First-principles data

* Zn2Ga2Sn2Sb5P [#5]: HSEsol+SOC (remark: doubtful) theoretical minimum direct energy gap 0.240 eV
* manganese tin sulfide (Mn2SnS4) [#65]: MACE-MPA-0 (machine-learned potential) lowest zone-center optical phonon frequency (negative if imaginary) 70.84 1/cm
* CaMgRh2C2 [Fmmm]: AM05 formation energy 0.2 eV per atom
* Sr2CN2ClBr [#8]: OFR2 theoretical minimum direct energy gap 4.657 eV
* Mg3TaPd4 [P4/mmm]: PET-OMat-S (machine-learned potential) lowest zone-center optical phonon frequency (negative if imaginary) 56.66 1/cm
* potassium platinum sulfide (K2PtS2) [#71], +3% (010) biaxial strain: HSE06 theoretical energy band gap 2.3 eV
* Pd-Co-Ni compound Pd10CoNi [#139]: PET-OMat-S (machine-learned potential) cell volume per atom 15 Å³/atom
* niobium aluminum gallium germanide (Nb8AlGaGe2) [#89]: vdW-DF2 formation energy -0.2 eV per atom
* SrMgCd5 [I-4m2]: PET-MAD-S 1.6 (machine-learned potential) elastic stiffness c44 20.18 GPa, Poisson's ratio (Voigt–Reuss–Hill average) 0.306, polycrystalline longitudinal sound velocity 3.279 km/s, transverse acoustic velocity vT in polycrystalline form 1.734 km/s, Debye temperature (elastic) 201.3 K
* RbAlPH [#186]: AM05 cell volume per atom 22 Å³/atom
* LaLuNb2O8 [Cm]: rMS-RPBEl cell volume per atom 14 Å³/atom
* Mn-Ru-Ga compound MnRu3Ga2 [#164], in the unit cell of MnNi3Ga2: LDA density of states within about 0.2 eV of the Fermi energy 0.506 states/eV per atom, spin polarization near the Fermi level 12.56 %, maximum site-projected spin moment 2.194 μB
* HfZrTiTe3S3 [#1]: LDA (remark: doubtful: it includes the strain energy of another functional's geometry) formation energy -1.2 eV per atom
* B2NP [P-4m2], +1.5% biaxial strain in the (110) plane: PET-OMat-S (machine-learned potential) elastic strain energy 6.045 meV atom⁻¹, avg. in-plane stress (+ = tension) 7.389 GPa
* lithium titanium telluride (LiTiTe2) [#164], in the unit cell of LiScTe2: LDA magnetic moment 0.2 μB/atom
* calcium gold phosphide (CaAu2P4) [#139]: HSE06 theoretical energy band gap 0.0 eV